Calculated properties

BiSc<sub>2</sub>O<sub>2</sub> (space group I4/mmm, No. 139) by r²SCAN, with independent particles -> Im(ñ) of the film at 365 nm 1.64, real part of the film's complex refractive index at 365 nm 2.91
Sc<sub>3</sub>Ni<sub>2</sub>AuSiSb<sub>2</sub> (space group P3m1, No. 156) by r²SCAN with the gap of HSE06, with independent particles -> Im(ñ) of the film at 365 nm 2.41, real part of the film's complex refractive index at 365 nm 3.39
Li<sub>2</sub>InGa<sub>2</sub>Ge<sub>2</sub>As (space group P3m1, No. 156) by r²SCAN+rVV10 with the gap of HSE06, with independent particles -> Im(ñ) of the film at 365 nm 2.52, real part of the film's complex refractive index at 365 nm 3.86
PbBi<sub>6</sub>S<sub>4</sub> (space group R-3m, No. 166) by r²SCAN, with independent particles -> Im(ñ) of the film at 365 nm 3.69, real part of the film's complex refractive index at 365 nm 3.42
SrMg<sub>2</sub>Sb<sub>2</sub> (space group P-3m1, No. 164) by r²SCAN with the gap of HSE06, with independent particles -> Im(ñ) of the film at 365 nm 2.13, real part of the film's complex refractive index at 365 nm 3.99
Sc<sub>3</sub>Ni<sub>2</sub>AuSnSb<sub>2</sub> (space group P3m1, No. 156) by r²SCAN with the gap of HSE06, with independent particles -> Im(ñ) of the film at 365 nm 2.38, real part of the film's complex refractive index at 365 nm 3.30
Ba<sub>3</sub>LaSb<sub>3</sub> (space group R3c, No. 161) by r²SCAN with the gap of HSE06, with independent particles -> Im(ñ) of the film at 365 nm 1.51, real part of the film's complex refractive index at 365 nm 2.86
Ti<sub>3</sub>TaFe<sub>2</sub>NiIrAs<sub>4</sub> (space group Cm, No. 8) by r²SCAN with the gap of HSE06, with independent particles -> Im(ñ) of the film at 365 nm 2.77, real part of the film's complex refractive index at 365 nm 3.94
Li<sub>3</sub>AgPb<sub>2</sub>Te<sub>4</sub> (space group P3m1, No. 156) by r²SCAN+rVV10 with the gap of HSE06, with independent particles -> Im(ñ) of the film at 365 nm 2.45, real part of the film's complex refractive index at 365 nm 4.08
ScIrTe<sub>3</sub> (space group Pca2<sub>1</sub>, No. 29) by r²SCAN, with independent particles -> Im(ñ) of the film at 365 nm 2.27, real part of the film's complex refractive index at 365 nm 2.78
Y<sub>4</sub>C<sub>5</sub> (space group Pbam, No. 55) by r²SCAN, with independent particles -> Im(ñ) of the film at 365 nm 1.21, real part of the film's complex refractive index at 365 nm 2.14
Ag<sub>6</sub>PbSnGe<sub>6</sub>Si<sub>2</sub>P<sub>12</sub> (space group Cm, No. 8) by r²SCAN with the gap of HSE06, with independent particles -> Im(ñ) of the film at 365 nm 2.45, real part of the film's complex refractive index at 365 nm 4.02
YMgGe (space group I4/mmm) by r²SCAN, with independent particles -> Im(ñ) of the film at 365 nm 2.32, real part of the film's complex refractive index at 365 nm 2.97
Ta<sub>4</sub>Pd<sub>5</sub>Sn<sub>5</sub> (space group I-4, No. 82) by r²SCAN with the gap of HSE06, with independent particles -> Im(ñ) of the film at 365 nm 2.65, real part of the film's complex refractive index at 365 nm 2.85
Y<sub>3</sub>Ta<sub>3</sub>OsIr<sub>4</sub>PtSb<sub>6</sub> (space group P-62m, No. 189) by r²SCAN, with independent particles -> Im(ñ) of the film at 365 nm 2.63, real part of the film's complex refractive index at 365 nm 3.44
Re<sub>3</sub>OsO (space group P-3m1, No. 164) by r²SCAN, with independent particles -> Im(ñ) of the film at 365 nm 3.14, real part of the film's complex refractive index at 365 nm 4.25